When In4CuO7 (space group C2/m) is calculated with PBEsol, the E_form is -1.30 eV per atom. When Sc6Si2BC (space group No. 12) is calculated with PBEsol, the E_form is -0.56 eV per atom. We ran RPA@r2SCAN on YIr2GeP (space group No. 107) and found that its E_form is -0.86 eV per atom. When SrMgGa4 (space group No. 191) is calculated with LDA (remark: doubtful: it includes the strain energy of another functional's geometry), the E_form is -0.35 eV per atom. We ran PBEsol on Pb2HgS2Te (space group No. 8) and found that its E_form is -0.30 eV per atom. We ran vdW-DF-cx on Ti4IrRh3As4 (space group No. 215) (remark: doubtful: it includes the strain energy of another functional's geometry) and found that its E_form is -0.83 eV per atom. We ran PBEsol on Ba2Ni2Pd2Sb3 (space group No. 119) and found that its E_form is -0.54 eV per atom. When CsRbCdNiF6 (space group No. 216) (ferromagnetic) is calculated with r2SCAN, the E_form is -2.66 eV per atom. We ran PBEsol on Sn4N5 (space group No. 12) and found that its E_form is 0.30 eV per atom. When InGa6P7 (space group No. 146) is calculated with r2SCAN+SOC (remark: doubtful: it includes the strain energy of another functional's geometry), the E_form is -0.50 eV per atom. We ran N12 on TaRuFeIn (space group No. 216) and found that its E_form is -0.23 eV per atom. We ran r2SCAN on Fr3HI2 (space group No. 164) and found that its E_form is -1.25 eV per atom. When Ni6NAsBi2 (space group Fm-3m) is calculated with PBEsol, the E_form is 0.01 eV per atom. When Sr2Mn2CP2 (space group No. 12) is calculated with r2SCAN, the E_form is -0.63 eV per atom. When K3Zn2F7 (space group I4/mmm) is calculated with TM (remark: doubtful: it includes the strain energy of another functional's geometry), the E_form is -2.68 eV per atom. When Sc3In3Sb2S4 (space group No. 2) is calculated with PBEsol, the E_form is -0.96 eV per atom. We ran r2SCAN+D3(BJ) on Mg2CdBr6 (space group No. 12) and found that its E_form is -1.68 eV per atom. We ran PBEsol on Sn2PbBi2 (space group I4/mmm) and found that its E_form is 0.07 eV per atom. When Sr2SnO4 (space group Cmce) is calculated with LDA (remark: doubtful: it includes the strain energy of another functional's geometry), the E_form is -2.75 eV per atom. We ran SevenNet-0 (machine-learned potential) on HgCd5Se3Te3 (space group No. 6) and found that its E_form is -0.48 eV per atom. When BeCd4Te5 (space group No. 82) is calculated with PET-MAD-S 1.6 (machine-learned potential), the E_form is -0.56 eV per atom. We ran PBEsol on Ni2Cu4Al9 (space group P-3m1) and found that its E_form is -0.35 eV per atom. When RuNiCoGa (space group No. 216) is calculated with r2SCAN-L, the E_form is -0.06 eV per atom. When TiTaNbCo (space group No. 216) is calculated with r2SCAN, the E_form is -0.01 eV per atom. We ran optB88-vdW on Hf4FeCu3 (space group No. 123) (remark: doubtful: it includes the strain energy of another functional's geometry) and found that its E_form is -0.17 eV per atom. When Pt5Cu3 (space group R-3m) is calculated with PBEsol, the E_form is -0.14 eV per atom. When Al3Si5N9O (space group Pbcm) is calculated with optB88-vdW (remark: doubtful: it includes the strain energy of another functional's geometry), the E_form is -1.25 eV per atom. We ran RPA@PBEsol on CrRu4 (space group No. 87) (remark: doubtful: it includes the strain energy of another functional's geometry) and found that its E_form is 0.11 eV per atom. When Sr2TaZrO6 (space group R-3) is calculated with WC (remark: doubtful: it includes the strain energy of another functional's geometry), the E_form is -3.16 eV per atom. When TaZrW2C3 (space group No. 160) is calculated with PBEsol, the E_form is -0.28 eV per atom. We ran PBEsol on Nb4Cd3 (space group I4/mmm) and found that its E_form is 0.23 eV per atom. When CrPt7 (space group No. 225) is calculated with LAK (remark: doubtful: it includes the strain energy of another functional's geometry), the E_form is 0.09 eV per atom.